## beta-silicon carbide, Bi replacing C, defect charge +1, concentration 1e20 cm⁻³, carrier-phonon scattering not included
HSE06 (partly with r2SCAN force constants) + T-matrix and Boltzmann transport results
remark: the same calculation in r2SCAN missed its lab check on dopants that give free carriers
lattice thermal conductivity at 300 K (with only the defect's mass change): 164 W/(m K)